First-principles data

F⁻-induced Si–O bond scission of Si(OH)3-OH in water, +1 explicit H2O, [etchant] = 1 M, associative route by PBE0-D3(BJ)/SMD//B3LYP-D4 (remark: this method missed its lab check; with so few waters the barrier may be far off) -> ΔG‡ at 25 °C (maximum rise in G from the reactants or any prior minimum) 61.8 kJ/mol, log10 k (Eyring, per bond, k in s⁻¹, 25 °C, 1 M etchant) 2.0